Calculated properties

compound & symmetry & theory & remark & ΔE$_f$ [eV atom⁻¹] & expt. \\
\hline
A15 V3Sn & Pm-3n & LDA & - & -0.10 & formation enthalpy = -66.9 kJ/mol (cubic, 298 K) \\
Hf2NbS5Te & Cm & HSE06+D3(BJ) & doubtful: it includes the strain energy of another functional's geometry & -1.45 & - \\
CdGa$_4$P$_4$Se & No. 160 & PET-OMAD-S (machine-learned potential) & - & -0.40 & - \\
Ag3In2 & Fddd & r2SCAN-L & doubtful: it includes the strain energy of another functional's geometry & 0.04 & - \\
AgCo$_4$MnSe$_8$ & No. 216 & SCAN+rVV10 & doubtful: it includes the strain energy of another functional's geometry & -0.42 & - \\
SnGe$_5$Pb$_2$ & No. 25 & PBEsol+SOC & doubtful: it includes the strain energy of another functional's geometry & 0.18 & - \\
Hf2SnSiO8 & Cmm2 & MACE-MPA-0 (machine-learned potential) & - & -2.91 & - \\
Au$_4$In$_3$Sb & No. 65 & PET-OMat-S (machine-learned potential) & - & -0.16 & - \\